Computed values

Task: estimate the r2SCAN ΔSCF on r2SCAN+rVV10 geometries result for a Si atom (in Cl2Si; bonded to 2 Cl, and to 2 Pt of the surface) of reacted SiH2Cl2 (split into Cl2Si (on Pt) and 2 × H (on Pt)) on bare Pt(111) (coverage 0.94 per nm²) (remark: not checked against measurements; other products may be lower).
Answer: vacuum-referenced Si 2p3/2 binding-energy shift (work function of the adsorbate-free surface added) vs. gas-phase SiH2Cl2 (Si bonded to 2 H and 2 Cl) -2.26 eV, Si 2p3/2 initial-state CLS (vs. Si bonded to 2 H and 2 Cl in gas-phase SiH2Cl2, adsorbate-free surface work function added) 1.03 eV and final-state (screening) part of the Si 2p3/2 shift (relative to Si bonded to 2 H and 2 Cl in gaseous SiH2Cl2, after adding the adsorbate-free surface's work function) -3.29 eV

Task: estimate the PBEsol ΔSCF on r2SCAN+rVV10 geometries result for a Si atom (in Cl2HSi; bonded to H and 2 Cl, and to As of the surface) of reacted SiHCl3 (split into Cl2HSi (on As) and Cl (on Ga)) on pristine GaAs (110) facet (θ = 0.74 nm⁻²) (remark: not checked against measurements; other products may be lower).
Answer: ΔEb(Si 2p3/2) relative to the Si site with bonds to H and 3 Cl in an isolated SiHCl3 molecule -2.54 eV

Task: estimate the PBEsol ΔSCF on r2SCAN+rVV10 geometries result for a Si atom (in SiH3; bonded to 3 H, and to 3 Ta of the surface; one of 2 alike) of the adsorbed product of the step Si2H6 → SiH3* + SiH3* on pristine tantalum (110) substrate (θ = 0.81 nm⁻²) (remark: not checked against measurements; the product may have lower forms).
Answer: Si 2p3/2 binding energy shift with respect to Si bound to 3 H and another Si in gaseous Si2H6 (adsorbate-free surface's work function added) -2.19 eV

Q: What does HSE06 ΔSCF on r2SCAN+rVV10 geometries give for a Si atom (in Cl2Si; bonded to 2 Cl, and to 3 O of the surface) of the adsorbed product of the step SiCl3* → SiCl2* + Cl* (earlier: Si2Cl6 dissociates at its bond to SiCl3; SiCl3 = trichlorosilyl) on pristine α-Al2O3(0001) (θ = 0.73 nm⁻²) (remark: not checked against measurements; the product may have lower forms; less sure, as electrons probably drifted into a level that the hole pulls down)?
A: The Si 2p3/2 core-level shift with respect to Si bound to 3 Cl and another Si in gaseous Si2Cl6 is -0.24 eV.